(11-20)-oriented Hf4C2AsTe surface in P-6m2, No. 187, 8.6 Å slab; DFT-HSE06; calculated band gap Eg: 0.00 eV
(11-20)-oriented Mg2Pd4AuBi surface in R-3m, No. 166, 9.1 Å slab; r²SCAN+SOC; work function φ: 4.28 eV
ferroelectric LN in R3c, No. 161, Rh_Nb, site fraction 1/8; DFT-r2SCAN; ΔE_sub: 8.98 eV
BaAlAsPO8 in P3m1; MACE-MPA-0 (machine-learned potential); Hill-averaged shear modulus GH: 36.10 GPa; Young's modulus E in the Hill approximation: 93.03 GPa; frequency of the highest optical mode at Γ in the computed cell: 948.8 cm⁻¹; VRH Poisson's ratio: 0.288; longitudinal wave speed cL in a polycrystal: 5.724 km s⁻¹; transverse elastic wave velocity in the polycrystal: 3.121 km s⁻¹
Ti4V3C3N4 in R3m, No. 160, Mn_V (site 3 of 3), doped with 16.7% manganese; DFT-r2SCAN (remark: doubtful); lattice parameter along the a axis: 2.996 Å; unit-cell edge length c: 51.38 Å; average distance from the impurity site to the 6 nearest atoms: 2.142 Å; relative variation of the volume per atom: 1.893 %
In5Al3As8 in Cm, No. 8, neutral V_In (site 4 of 5), periodic cell with 32 atoms; DFT-PBEsol; average outward displacement of the defect's nearest neighbors: -0.281 Å; max. displacement of host atoms: 0.545 Å
Cd3HgSSe3 in Amm2; DFT-PBEsol; bulk modulus K: 55 GPa
MgCrPd6 in P4/mmm, No. 123, neutral H_i, periodic cell with 32 atoms; optPBE-vdW; D(E) averaged from about 0.4 eV below to about 0.4 eV above EF: 0.948 states/eV per atom; net μ_spin per cell: 0.001 Bohr magnetons; largest atomic spin magnetic moment: 2.988 Bohr magnetons
ZrNbSe4 in P2/m, No. 10, sheet, 1 ML; r²SCAN+D3(BJ); D(E) averaged from about 0.2 eV below to about 0.2 eV above EF: 0.432 states/eV per atom
LaRh2Si2 in I4/mmm, (100) surface, 8.2 Å film; DFT-r2SCAN; D(E) averaged from about 0.2 eV below to about 0.2 eV above EF: 0.424 states/eV per atom
InAsS3, neutral V_S (next to 1 As and 2 In) in a sheet, periodic cell with 20 atoms; DFT-PBEsol; calculated max. energy gap near EF: 0.862 eV; calculated highest occupied to lowest unoccupied eigenvalue gap: 0.862 eV
Na16Ba6N in Im-3m, No. 229, neutral V_Na (8-fold site), 46-atom supercell, elemental reference states; DFT-r2SCAN; formation enthalpy: 0.45 eV
CdIn7Sn in Fmm2, No. 42; DFT-PBEsol; avg. distance from Sn to its 12 NNs: 3.292 Å
(100)-oriented ZrPd2Al5 surface in I4/mmm, No. 139, 6.1 Å slab; BEEF-vdW (remark: doubtful); D(E) averaged from about 0.2 eV below to about 0.2 eV above EF: 0.521 states/eV per atom
AlB2-type TaB2 in P6/mmm, (11-20) surface, 9.3 Å film; DFT-PBEsol; surface energy: 2.67 J/m²
In3GaAl3P7 in R3m, No. 160, Hg_In (site 1 of 3), site fraction 1/9; SOGGA; calculated max. energy gap near EF: 0.696 eV; calculated highest occupied to lowest unoccupied eigenvalue gap: 0.000 eV
BiTaO4 (bismuth tantalate) in P-1, No. 2, Ce_Ta (site 1 of 2), site fraction 1/4; DFT-r2SCAN; ΔE_sub: 1.62 eV
Mn2VB4 in P1; DFT-r2SCAN; D(E) averaged from about 0.4 eV below to about 0.4 eV above EF: 0.368 states/eV per atom; spin polarization near the Fermi level: 17.45 %; largest atomic spin magnetic moment: 2.857 Bohr magnetons; E_mix (ref. Mn3B4 and V3B4, both Immm): 15.46 meV atom⁻¹
(11-20)-oriented In3AlN3P surface in P3m1, No. 156, 8.9 Å slab; HSE12 (remark: doubtful: this k-mesh is coarse for a metal); EA: 4.13 eV
RaIn2P2 in P63/mmc, No. 194, Cd_In, site fraction 1/12; DFT-r2SCAN (remark: doubtful: the moment doesn't fit the electron count, so bands are partly filled on this k-mesh); calculated highest occupied to lowest unoccupied eigenvalue gap: 0.000 eV
Sc5SeS4 in R-3m, No. 166, Br_Se, site fraction 1/4; DFT-PBEsol; ΔE_sub: 1.11 eV
CuNiO2, (100) film, thickness ≈ 7 Å, indices referred to the ordered cell; DFT-PBEsol; work function φ: 4.89 eV
Ca6SeTe5 in C2/m, No. 12; PET-OMat-S (machine-learned potential); bulk modulus K: 38 GPa
AgCuIn2Te3S in Cm; DFT-HSE06 (remark: doubtful: it includes the strain energy of another functional's geometry); E_mix (ref. AgCuIn2S4 and AgCuIn2Te4, both I-42m): 19.43 meV atom⁻¹